DFT results

When BaSrNH (R3m) is calculated with r2SCAN+rVV10, the crystallographic density D<sub>x</sub> is 4.71 g/cm^3, the E<sub>hull</sub> (compound itself excluded from the hull) is 23 meV per atom and the cohesive energy (E<sub>coh</sub>) is 3.57 eV/atom.
When ordered GeI<sub>0.5</sub>Cl<sub>3.5</sub> (R3) is calculated with HSE06 hybrid DFT, the computed direct band gap is 3.89 eV.
We ran PBE, averaged at 300 K on Cu<sub>3</sub>TaSe<sub>3</sub>S (R3m) and found that its avg. m<sub>h</sub>* is 0.93 m_e.
When BaSeS (P-1) is calculated with r2SCAN+rVV10, the formation energy is -1.66 eV/atom.